Computed values

formula; symmetry; system; theory; remark; total magnetic moment per cell [μB]; maximum atom-resolved spin moment [μB]
HfTiS4; P3m1; In substituting for Ti, 1 in 4; r2SCAN+D3(BJ); doubtful; 0.438; 0.035
LiPt2S3; R-3m; Co substituting for Pt (4-fold site), 25% Co; r2SCAN; -; 1; 1.093
scheelite LuVO4; -; neutral point defect Vac_O, 24-atom cell; AM05; -; 1.998; 1.425
InAl3N4; P3m1; neutral N vacancy (site 2 of 4), 32-atom cell; PBEsol; doubtful; 0.500; 0.013
Mg1 Te1; #181; neutral point defect V_Mg, 24-atom cell; r2SCAN+D3(BJ); doubtful: the moment doesn't fit the electron count, so bands are partly filled on this k-mesh; 1.421; 0.153
cubic Na3SbSe4; #217; point defect As_Se, 1 in 16; PBEsol; -; 1; 0.303
Li2TaNbO6; R3; neutral Ta vacancy, 40-atom cell; mBJ; -; 5; 0.920
Al6 Ga1 N7; #160; point defect Hg_Al (site 4 of 6), 16.7% Hg; rSCAN; -; 1; 0.725
Al1 Ga1 N2; #31; point defect O_N (next to 3 Al and 1 Ga), 1 in 16; PBEsol; -; 0.925; 0.228
Mn1 Ni1 O6 Ti2; #146; point defect Cr_Ni, 1 in 4; PBE; -; 12; 4.273
hexagonal CrSi2; -; point defect P_Si, 1 in 18; LDA; doubtful: the moment doesn't fit the electron count, so bands are partly filled on this k-mesh; 0.849; 0.251
Co2 Mg1 S4; #227; neutral point defect Co_i, 28-atom cell; LDA; doubtful: the moment doesn't fit the electron count, so bands are partly filled on this k-mesh; 0.820; 0.498